DFT results

PBE0-D3(BJ)/SMD//B3LYP-D4 with 12 explicit outer waters predicts that the aqueous half-reaction [FeCl(H2O)5]²⁺ + e⁻ ⇌ [FeCl(H2O)5]⁺ (remark: the method's mean absolute error on like measurements is 0.19 V) has a standard electrode potential vs SHE of 0.80 V.
ωB97M-V/C-PCM//B3LYP-D4 with no outer waters and a literature proton hydration energy gives the aqueous half-reaction [Ce(C3H3O4)(OH)(H2O)6]²⁺ + H2O + e⁻ ⇌ [Ce(C3H2O4)(H2O)8]⁺ (ligand, in any protonation state: malonate) (remark: the same calculation in ωB97M-V/SMD missed its lab check) a standard electrode potential vs SHE of 2.08 V.
LC-ωPBE-D3(BJ)/SMD//B3LYP-D4 with no outer waters and a literature proton hydration energy gives the aqueous half-reaction [MoO2F(OH)(H2O)2] + e⁻ ⇌ [MoOF(OH)3]⁻ + H2O (remark: the same calculation in ωB97M-V/SMD missed its lab check; the method's mean absolute error on like measurements is 0.44 V) a standard electrode potential vs SHE of 0.22 V.
ωB97M-V/SMD//B3LYP-D4 with no outer waters gives the aqueous half-reaction [RuO2F3(H2O)]⁻ + 2 H⁺ + 2 e⁻ ⇌ [RuF3(OH)2(H2O)]⁻ (remark: this method missed its lab check; the method's mean absolute error on like measurements is 0.49 V) a standard electrode potential vs SHE of 1.46 V.
PBE0-D3(BJ)/SMD//B3LYP-D4 with no outer waters predicts that the aqueous half-reaction [Ce(OH)(H2O)7]³⁺ + H⁺ + e⁻ ⇌ [Ce(H2O)8]³⁺ (remark: the same calculation in ωB97M-V/SMD missed its lab check; the method's mean absolute error on like measurements is 0.38 V) has a standard electrode potential vs SHE of 2.22 V.
r²SCAN-D4/SMD//B3LYP-D4 with 12 explicit outer waters gives the aqueous half-reaction [Co(OH)3(H2O)3] + H⁺ + e⁻ ⇌ [Co(OH)2(H2O)4] (remark: the method's mean absolute error on like measurements is 0.30 V) a standard electrode potential vs SHE of 0.79 V.
r²SCAN-D4/SMD//B3LYP-D4 with no outer waters and a literature proton hydration energy predicts that the aqueous half-reaction [VO2Cl(OH)]⁻ + H2O + e⁻ ⇌ [VOCl(OH)3]²⁻ (remark: the same calculation in ωB97M-V/SMD missed its lab check; the method's mean absolute error on like measurements is 0.26 V) has a standard electrode potential vs SHE of -0.76 V.
r²SCAN-D4/SMD//B3LYP-D4 with no outer waters gives the aqueous half-reaction [WO(OH)3(H2O)2] + H⁺ + e⁻ ⇌ [W(OH)4(H2O)2] (remark: the same calculation in ωB97M-V/SMD missed its lab check; the method's mean absolute error on like measurements is 0.26 V) a standard electrode potential vs SHE of -1.12 V.